Calculated properties

[r²SCAN+rVV10] bare (0001)-oriented cobalt surface, surface Co atom (bonded to 9 Co, and to C of the adsorbate; 0.2 Å above the adsorbate-free surface's top heavy atom; one of 2 alike) beside reacted W(CO)6 (split into C5O5W (on Co) and CO (on Co)), 1.19 nm⁻² coverage (remark: other products may be lower): Co-Co bond length (min) = 2.46 Å, longest Co–Co bond = 2.57 Å, length of the Co-C bond to the adsorbed species = 2.00 Å